Computed values

compound  system  functional  mean initial-state estimate of the Ni 2p3/2 binding energy [eV]  range of the initial-state estimates of Ni 2p3/2 over the sites [eV]
C15 LaNi2  element: Ni  r2SCAN, initial state alone  852.62  0.00